DFT results

Compound  Space group  System  Method  Remark  Result
protolytic elimination of HCl from Ru(OH)Cl$_3$ + H$_2$O to form Ru(OH)$_2$Cl$_2$ in the gas phase  -  -  r²SCAN-D4//ωB97X-D3(BJ)  the same calculation in ωB97M-V missed its lab check on activation energies; the saddle lies below the separated products  enthalpic barrier at 298 K from infinitely separated reactants along the singlet reaction path -9.8 kJ/mol
amorphous SiO$_2$ with a surface F coverage of 4.1 nm⁻²  -  etch step (*O)SiF3 + ClF3(g) → *OClF2 + SiF4(g) (ClF3 breaking the last Si-O back bond; once the site has reacted with 2 HF), Si site with initial Si-F bond lengths of 1.56, 1.57 and 1.57 Å and Si-O of 1.60 Å, cleavage of the 1.60 Å bond, 1.45 nm² surface cell  r²SCAN+rVV10  one patch of a glass that a learned potential made; one site of one small amorphous model; the surface is metastable, as it has a lower form  dipole change Δμ per cell along the outward surface normal (TS minus starting surface) 0.28 e Å; Δμ$_⊥$ per cell (outward positive, post-step minus pre-step surface, any gas product gone) 0.06 e Å
zinc-blende SiGe  F-43m  B on Ge's site next to interstitial O, an ordered alloy, charge -1, Cs symmetry, local vibrational mode: the 5th highest of 11, mostly of atoms other than the defect's O and B  r2SCAN  -  harm. freq. 432 cm-1; harmonic vibrational frequency with ¹⁸O substituted for ¹⁶O at the defect O atom 432 cm-1
amorphous InZnO_x (In/Zn = 5/1)  -  O atom (bonded to 3 In and 1 Zn; 2.79 Å from the defect) at an O vacancy holding two H (charge 0; as two H on metals; the missing O was bonded to 3 In; nearest metals In at 2.0 Å, In at 2.1 Å, In at 2.2 Å, In at 3.3 Å and Zn at 3.3 Å)  r2SCAN  not checked against measurements; a learned potential made the glass; with the core hole its sign may differ  initial-state O 1s core-level binding energy shift relative to the O average in the defect-free film 0.08 eV; initial-state O 1s core-level binding energy shift relative to the same atom in the defect-free structure 0.13 eV
protolytic elimination of HF from SiF$_4$ + CH$_3$SH to form SiF$_3$SCH$_3$ in the gas phase  -  -  transition-state theory with Eckart tunneling on r²SCAN-D4//ωB97X-D3(BJ)  the same calculation in ωB97M-V missed its lab check on rates  log10(k$_∞$/cm³ molecule⁻¹ s⁻¹) at 100 °C -32.5; log10(k$_∞$/cm³ molecule⁻¹ s⁻¹) at 200 °C -28.6; log10(k$_∞$/cm³ molecule⁻¹ s⁻¹) at 300 °C -25.9; log10(k$_∞$/cm³ molecule⁻¹ s⁻¹) at 400 °C -24.1
Ca/Ti co-substituted GaN in the layered hexagonal phase, kept flat, with cation-site fractions of 16.7% and 16.7%, respectively  -  epitaxially strained to the (0001) plane of the wurtzite phase at 0% biaxial strain, single Ga$_{32}$Ca$_8$Ti$_8$N$_{48}$ SQS  r²SCAN+rVV10  -  N effective coordination number 3.0; average first-shell bond length of N 1.901 Å
Cd-doped wurtzite ZnO with Cd on 25% of cation sites  -  (0001) film, 0% epitaxial strain, one Zn$_{36}$Cd$_{12}$O$_{48}$ SQS supercell  r²SCAN+rVV10  not checked against measurements  v$_L$ along c at constant D 5.82 km s⁻¹
aqueous conversion of [Fe(C9H6NO)(H2O)4]²⁺ (octahedral, sextet, ligand bound by 1 phenolic O and 1 ring N) to [Fe(C9H6NO)(H2O)3]²⁺ (trigonal bipyramidal, sextet, ligand bound by 1 phenolic O and 1 ring N)  -  balanced by liquid water; ligand, in any protonation state: 8-hydroxyquinolinate  PBE0-D3(BJ)/SMD//B3LYP-D4 with no outer waters  not checked against measurements; a ligand is largely a radical, so the oxidation state is only formal  ΔG°(25 °C) 23.2 kJ/mol
CH$_3$CHCH$_2$ on PtSi(011) (axes b < a < c), Si termination, precovered with 12.7 Pt per nm²  -  slab area 1.58 × 10⁻¹⁴ cm² per cell  rev-vdW-DF2  this method missed its lab check on clean surfaces; the surface itself rearranges; the layer rearranges into a lower form than its reference; the layer has a lower arrangement that the search missed; the layer is metastable  ΔE$_{ads}$ (negative for stable adsorption) -1.33 eV
HfZrO4  Pc  La on Hf's site next to Y on Zr's site, polar orthorhombic phase, Hf and Zr in alternate (001) planes, charge -1, spin 1/2, about C1 symmetry  PBEsol on HSE06 geometries  this charge is never the stable one; the defect's images may have set the spin's place  total spin population on the Hf atoms -0.02 electrons; total spin population on the La atoms 0.01 electrons; total spin population on the O atoms 1.02 electrons; total spin population on the Y atoms 0.00 electrons; total spin population on the Zr atoms -0.01 electrons
surface step CH$_3$C(C)NCCH$_2$* → CH$_3$CC* + CH$_2$CN* on aluminum/copper-terminated η2-CuAl(001), cell axes b < c < a  -  -  RPBE//rev-vdW-DF2  -  forward barrier E$_a$,fwd, referenced to the adsorbed reactant 1.24 eV
Br transfer from adsorbed SiBr$_3$ to the Mo/Si-terminated tetragonal MoSi$_2$(110) surface to give SiBr$_2$* and Br*  -  -  RPBE//rev-vdW-DF2  -  forward barrier E$_a$,fwd, referenced to the adsorbed reactant 0.11 eV
bare Ir(111)  -  band of the antisymmetric C-H stretch of CH2 bonded to C and Ir (one mode per cell) at the reacting site after the step ZnEt* → Zn* + Et* (earlier: ZnEt2 dissociates at its bond to Et), 1.0 nm² cell  PBEsol  not checked against measurements; the product may have lower forms  infrared intensity I$_⊥$ (per cell, field perpendicular to the surface plane) 0.0 km/mol
the gas-phase protolysis Ni(EtCp)2 + HCl → Ni(EtCp)Cl + EtCpH  -  EtCpH: 1-ethylcyclopentadiene  ωB97X-D3(BJ)  -  internuclear separation of the reacting Ni–C bond in the first reactant 2.18 Å; MBO of the reacting Ni–C bond in reactant 1 1.85; Hirshfeld partial charge on the Ni atom of the first reactant 0.22 e; R_H–Cl (reacting bond in reactant 2) 1.28 Å; Mayer bond index for the H-Cl bond that reacts in the second reactant 0.99
gas-phase protolysis Sc(Me-amd)Cp2 + N2H4 → Sc(NH2NH)Cp2 + HMe-amd  -  HMe-amd: N,N'-dimethylacetamidine, Me-amd: N,N'-dimethylacetamidinate  ωB97X-D3(BJ)  -  activation entropy at 298 K and 1 bar relative to the separated reactants on the singlet surface -204.9 J/(mol K); ZPE(TS) − ΣZPE(isolated reactants) for the singlet path -0.6 kJ/mol
O vacancy in a sandwich of monoclinic HfO$_2$(010) between Mo(110) electrodes  -  N = 9.4×10¹³ cm⁻², m-HfO$_2$ site coordinated to 4 Hf, 6.7 Å from the electrode's outermost plane at interface 1  HSE06  one site in one model; not checked against measurements  defect formation energy at the electrode Fermi level, referenced to O$_2$ molecules 6.47 eV; oxygen scavenging energy of this site, with the O ending as an interstitial in the electrode interior (negative = favorable) 5.99 eV; energy to move O from this site to the nearer interface (negative if favorable) 2.06 eV